Simulation summary

Calculations on a surface Ru atom (bonded to 9 Ru, and to Ti and Br of the adsorbate; level with the adsorbate-free surface's top heavy atom; one of 4 alike) beside intact adsorbed TiBr4 on pristine ruthenium (0001) substrate (coverage 0.99 × 10¹⁴ cm⁻²) with r2SCAN ΔSCF on r2SCAN+rVV10 geometries (remark: its lab check passed, but had no case like this; partly dissociated, with a bond stretched by over 18%) yield a Ru 3d5/2 binding energy (referenced to the Fermi level, calibrated to one measured line) of 279.74 eV, a binding energy offset of the ruthenium 3d5/2 photoemission peak from the substrate's own peak of -0.25 eV, a Ru 3d5/2 initial-state shift vs. the substrate line of -0.31 eV and a final-state contribution to the Ru 3d5/2 core-level shift relative to the substrate peak of 0.06 eV. Calculations on a surface Ru atom (bonded to 6 Al and 4 Ru, and to Cl of the adsorbate; level with the adsorbate-free surface's top heavy atom; one of 3 alike) beside reacted MoOCl4 (split into Cl3MoO (on Al and Ru) and Cl (on Al and Ru)) on bare RuAl (110) substrate (coverage 1.00 × 10¹⁴ cm⁻²) with RPBE ΔSCF on r2SCAN+rVV10 geometries (remark: its lab check passed, but had no case like this; its calibration, in a metal, may not carry over; other products may be lower) yield a Ru 3d5/2 binding energy (referenced to the Fermi level, calibrated to one measured line) of 278.66 eV.